First-principles data

hydroxylated (0001) surface of α-Al2O3 at a bridging OH coverage of 15.3 nm⁻², band of the C-C stretch of CH3 bonded to C (mixed with the rock of CH3 bonded to C; one mode per cell) at the reacting site after the step O-H* + Ru(EtCp)2 → O-Ru(EtCp)* + EtCpH, slab model with a cell area of 1.4 nm² / r²SCAN+rVV10 (remark: not checked against measurements; the product may have lower forms) / I_IR per cell (E ⊥ surface): 0.0 km/mol
Mg atom inserted into amorphous SrTiO3, Fermi level at the middle of the band gap / HSE06 on r²SCAN geometries (remark: not checked against measurements; a learned potential made the glass) / thermodynamically stable charge state: 2 e
hexagonal Ti3SiC2 [P63/mmc, No. 194], Pd diffusion via vacancies, substituting for Si, as a complex with a vacant Si site / PBEsol on r²SCAN geometries (remark: not checked against measurements; activation energies built on it missed their lab check) / migration energy in the (001) plane: 0.79 eV / highest saddle-point energy for solute jumps, relative to the most stable solute–vacancy pair: 0.25 eV
hexagonal La2O3, Y-Y pair (YLa–YLa), charge +1, spin 1/2, about Cs symmetry, nucleus: La with 7 O at 2.37 to 2.71 Å, 4.34 Å from the atom with the most spin / HSE06 / Voronoi spin population of the atom: 0.002 electrons / N_p↑ − N_p↓ in the atom's PAW sphere: 0.002 electrons / d-orbital spin population in the atom's PAW sphere: -0.001 electrons
4H-SiC, Ga-Cl pair (GaSi–ClC), 4H polytype, charge -1, spin 1/2, on the hexagonal site of C and the hexagonal site of Si, about C1 symmetry, nucleus: C with 4 Si at 1.83 to 1.89 Å, 1.83 Å from the atom with the most spin / r²SCAN on HSE06 geometries / Voronoi spin population of the atom: 0.033 electrons
InAs (F-43m) with Hg on 1.56% of the In sites (2.8×10²⁰ cm⁻³), periodic array of neutral dopants, at the undoped r2SCAN+rVV10 lattice, no spin-orbit coupling / TASK on r²SCAN geometries (remark: not checked against measurements) / depth of E_F below the valence-band edge for rigid undoped-host bands with the same hole count: 0.119 eV / rigid-band density of states at the Fermi level of the undoped host at the same hole concentration: 3.6e+21 per eV per cm³
amorphous In-Zn-O with In:Zn = 1:3, O atom (bonded to 1 In and 3 Zn; 2.02 Å from the defect) at an O vacancy (charge +2; the missing O was bonded to 2 In and 2 Zn; nearest metals Zn at 2.3 Å, Zn at 2.4 Å, In at 2.5 Å, In at 2.6 Å and Zn at 2.9 Å) / LAK on r²SCAN geometries (remark: such values missed their lab check; a learned potential made the glass) / C_Q(¹⁷O): 1.65 MHz
cubic C [Fd-3m, No. 227], Si-Mg pair (SiC–MgC), q = +1, S = 1/2, approximate Cs symmetry / PBEsol on HSE06 geometries (remark: probably depends on the cell's size) / total spin-up minus spin-down population of the C atoms: 0.97 electrons / total spin-up minus spin-down population of the Mg atoms: 0.02 electrons / total spin-up minus spin-down population of the Si atoms: 0.01 electrons
bare Rh(111) surface, band of the rock of CH3 bonded to In (the highest in wavenumber of 3 such; one mode per cell) at the reacting site after the step InMe3 → InMe2* + Me*, slab model with a cell area of 1.0 nm² / PBEsol (remark: such values missed their lab check in r2SCAN+rVV10; the product may have lower forms) / harmonic frequency ω: 691 cm⁻¹
Hf adatom on bare NiAl(110) / transition-state theory on rev-vdW-DF2 with r²SCAN+rVV10's prefactor (remark: the same calculation in r2SCAN+rVV10 missed its lab check on barriers) / site-to-site jump frequency per path along the second-easiest direction at 25 °C: 0.014 s⁻¹ / site-to-site jump frequency per path along the second-easiest direction at 100 °C: 10 s⁻¹ / site-to-site jump frequency per path along the second-easiest direction at 250 °C: 19000 s⁻¹ / site-to-site jump frequency per path along the second-easiest direction at 400 °C: 1.2e+06 s⁻¹
cubic Y2O3 [Ia-3], Sn on Y's site, on the Y site with 6 O neighbours at a mean 2.28 Å, net spin 0 μB at charge +1 and 1 μB at charge 0 / DD-r²SCAN (remark: one charge is never the lowest (negative U); the host also self-traps holes; from an extrapolated curve; such barriers missed their lab check, and real ones can be far lower) / Marcus barrier for valence-band hole capture by the 0 charge state: 2.42 eV
amorphous In-Zn oxide (In:Zn = 1:2), O atom (bonded to 1 In and 3 Zn; 3.23 Å from the defect) at an O vacancy holding one H (charge -1; as H on metal; the missing O was bonded to 4 Zn; nearest metals Zn at 1.7 Å, Zn at 1.7 Å, Zn at 1.9 Å, Zn at 2.3 Å and Zn at 3.2 Å) / HSE06 on r²SCAN geometries (remark: such values missed their lab check; a learned potential made the glass; it may ionize in a larger cell; metals trap two of the electrons, and in HSE06 such forms are almost never as stable as charge +1) / C_Q(¹⁷O): 3.59 MHz
capacitor at V = 0 (film: wurtzite Ga0.67Sc0.33N (0001), both electrodes: TiC (111) with C termination), 8 cation monolayers, zigzag-chain minority-cation order, rs-TiC epitaxially strained to the film, single-domain state / PBEsol with a finer k-mesh on r²SCAN+rVV10 geometries (remark: the same calculation in HSE06 missed its lab check; the electrode is strained by up to 6.3%; an electrode reconstructed; an interface reacted) / Φ_n (P pointing away from the interface): 1.23 eV / electron barrier Φ_e at the interface with positive bound polarization charge: 1.36 eV / hole barrier Φ_h at the interface with negative bound polarization charge: 1.82 eV / p-type Schottky barrier with polarisation pointing towards the interface: 1.69 eV
elementary step Si2H6* → SiH3SiH2* + H* on Cl-covered Mo(321) with 7.2 preadsorbed Cl atoms per nm², periodic surface cell of 1.11 square nanometres / r²SCAN+rVV10//rev-vdW-DF2 (remark: the same calculation in rev-vdW-DF2 missed its lab check on clean surfaces' barriers; the layer rearranges into a higher form than its reference, and a lower one may exist) / energy of the activated complex relative to the reactant in the gas phase: -1.09 eV
clean GaN(10-10) slab, band of the antisymmetric Ga-N stretch of N bonded to three Ga and Si (mixed with the Ga-N stretch of N bonded to two C and Ga; the lower in wavenumber of 2 such; one mode per cell) at the reacting site after the step SiMe3(NMe2) → SiMe3* + NMe2*, slab model with a cell area of 1.0 nm² / PBEsol (remark: not checked against measurements; the product may have lower forms; rough, from few k-points) / infrared intensity per cell, sum of the two in-plane polarizations: 160 km/mol
clean Ge(111)-2×2 with adatoms, reaction BCl3(g) → BCl2* + Cl* (dissociative adsorption; BCl2 goes to the Ge rest atom and Cl to the Ge adatom) at an adatom and the nearest rest atom (bare Ge and bare Ge), 1.66 nm² cell / rev-vdW-DF2//r²SCAN+rVV10 (remark: not checked against measurements) / ΔE_ads before reaction (negative if bound): -0.84 eV / reaction energy ΔE, separated reactants → product: -0.69 eV